1. an O vacancy with added H near the interface of amorphous SiO2 on amorphous InGaZnO4 (model 2), 3.2 Å into the amorphous InGaZnO4 from interface 1: r2SCAN (remark: one site in one model; one charge is only metastable; the passivant doesn't stay bonded at the defect; includes a wider rearrangement of the stack; an unsure charge correction; the same calculation in HSE06 missed its lab check) (+3/+2) charge transition level above the a-InGaZnO₄ VBM 3.02 eV
2. third intermediate in the aqueous cleavage of the Si-N bond of Si(CH3)(NH2)2-NHSiH3 (a cluster model of SiCN) by HF, 3 further explicit waters, etchant at 1 mol/L, associative path; at this point: adduct: ωB97M-V/SMD//B3LYP-D4 Wiberg bond index of the Si–N bond to the leaving group 0.77, charge of the central Si in Knizia's intrinsic atomic orbital scheme 1.68 e, q_IAO(leaving N) -1.18 e, Wiberg bond order (WBO) of the new silicon–oxygen bond 0.76
3. bare monoclinic HfO2(-111), intact adsorbed Mo(CO)6, coverage 0.76 per nm²: r²SCAN on r²SCAN+rVV10 geometries adsorbate-induced vacuum level shift relative to the adsorbate-free surface 0.57 eV
4. quartz (SiO₂) (P3₂21), carbon–germanium complex (C(Si)–Ge(Si)), charge +1, spin 1/2, about C1 symmetry, nucleus: Si with 4 O at 1.61 to 1.62 Å, 4.17 Å from the atom with the most spin: r²SCAN on HSE06 geometries net unpaired spin inside the atomic Voronoi polyhedron 0.000 electrons
5. unpassivated NiAl(110) surface, etch step HF(g) → F (on 1 Al) + H (on 1 Al and 2 Ni) (HF breaking its H-F bond), 0.92 nm² cell: r²SCAN+rVV10 transition-state Bader charge of the reacting F atom -0.81 e, transition-state Bader charge of the reacting H atom 0.35 e
6. zero-bias junction of w-Al₀.₆₇Sc₀.₃₃N(0001) with Ti-terminated TiN(111) on both sides, 16 cation planes thick, ordered alloy with zigzag chains of the rarer cation, rock-salt TiN strained to fit the film, abrupt single-domain model, at the interface that the polarization points toward: r²SCAN+rVV10 (remark: not checked against measurements; the electrode is strained by up to 5.6%) Sc(film)–Ti(electrode) contacts per unit interface area 25.3 per nm², smallest interatomic separation between film-side Sc and electrode-side Ti 2.78 Å, ⟨d⟩ of Sc(film)–Ti(electrode) contacts 3.68 Å, Al(film)–Ti(electrode) contacts per unit interface area 21.7 per nm², smallest interatomic separation between film-side Al and electrode-side Ti 2.99 Å, ⟨d⟩ of Al(film)–Ti(electrode) contacts 3.01 Å
7. gas-phase reaction Ge(NMe2)4 → Ge(NMe2)3 + NMe2: a collision-limit estimate on ωB97M(2)//PBE0-D3(BJ) (remark: not checked against measurements) maximum possible log10 k∞ at 200 °C, k∞ in s⁻¹ -13.6, maximum possible log10 k∞ at 300 °C, k∞ in s⁻¹ -7.6, maximum possible log10 k∞ at 400 °C, k∞ in s⁻¹ -3.4
8. solid Pd(C9H5F5NO)2 (C9H5F5NO has SMILES [O-]C(=Cc1ccccn1)C(F)(F)C(F)(F)F), molecular crystal, space group P21/c, 2 formula units per primitive cell: rev-vdW-DF2 average length of the Pd–O bonds 2.000 Å, average length of the Pd–N bonds 2.047 Å, min. intermol. C-H dist. 2.67 Å, min. intermol. F-H dist. 2.38 Å, shortest intermolecular C···C distance 3.30 Å, min. intermol. Pd-C dist. 3.26 Å
9. gas-phase dissociative electron attachment e⁻ + ZrEtCl → ZrEt⁻ + Cl: B2GP-PLYP-D3(BJ)//ωB97X-D3(BJ) (remark: not checked against measurements; a ground state's spin is unsure; spin-contaminated) reaction threshold energy from thermochemistry at 0 K 4.77 eV
10. AlF adsorbed on Mo(110): optB88-vdW//rev-vdW-DF2 (remark: the same calculation in rev-vdW-DF2 missed its lab check) adsorption energy E_ads (negative = bound) -2.49 eV, formation energy, ΔE_form, using solid Al, HF gas and H₂ gas as references -2.64 eV
11. an isolated pair of neutral Mg and Mo atoms, lowest electronic state found: scalar-relativistic r²SCAN HOMO energy at 1.1 Å -3.31 eV, HOMO energy at 1.2 Å -3.66 eV, HOMO energy at 1.3 Å -3.93 eV, HOMO energy at 1.4 Å -4.10 eV, HOMO energy at 1.5 Å -4.19 eV, HOMO energy at 1.6 Å -3.78 eV
12. amorphous InGaZnO₄ with a low mass density of 5.53 g cm⁻³, O atom (bonded to 1 Ga and 2 Zn; 3.88 Å from the defect) at an O vacancy (charge +2; the missing O was bonded to 1 In, 1 Ga and 2 Zn; nearest metals Ga at 2.4 Å, In at 2.5 Å, Zn at 2.5 Å, Zn at 2.8 Å and Ga at 3.2 Å): HSE06 on r²SCAN geometries (remark: such values missed their lab check; a learned potential made the glass) ¹⁷O quadrupolar coupling constant C_Q 5.24 MHz
13. solid Zn2(C5H15N2Si)2(Et)2 (C5H15N2Si has SMILES CN(C)[N-][Si](C)(C)C), molecular crystal, space group P-1, 1 formula unit per primitive cell, an ordered model of a disordered crystal: rev-vdW-DF2 average length of the Zn–C bonds 1.972 Å, average length of the Zn–N bonds 2.068 Å, min. intermol. N-H dist. 2.63 Å, shortest intermolecular H···H distance 2.29 Å, min. intermol. C-H dist. 2.87 Å
14. gas-phase ion-pair formation e⁻ + SnCl2(NMe3) → SnCl2⁻ + NMe3⁺ + e⁻: B2GP-PLYP-D3(BJ)//ωB97X-D3(BJ) (remark: not checked against measurements) reaction threshold energy from thermochemistry at 0 K 7.38 eV
15. fcc Rh(111)/S/fcc Rh(111) junction with 7.1 S atoms per nm², listed from the bottom up, close-packed rows parallel, the two leads twinned: LAK + Landauer transport (remark: the same calculation in r2SCAN missed its lab check on sharp joins of pure metals; an idealized interface) specific resistance (resistance × area) 0.652 fΩ m², average reflection probability R 59.1 %, area-normalised Landauer conductance, G/A 0.9066 ×10¹⁵ S/m²
16. F* on Cu(111), 2.0 F atoms/nm², most stable site: rev-vdW-DF2 largest shift in a host atom's position 0.08 Å, elastic strain energy stored in the host lattice 0.08 eV